Computed values

| formula | case | method | remark | average Ga–host bond length, third atomic layer, beneath a dimer row [angstrom] |
|---|---|---|---|---|
| clean Si(001)-2×1 terminated by a monolayer of As | neutral Ga atom on Si's site, 2.36 nm² supercell | r2SCAN+rVV10 | includes a rearrangement of the surface | 2.37 |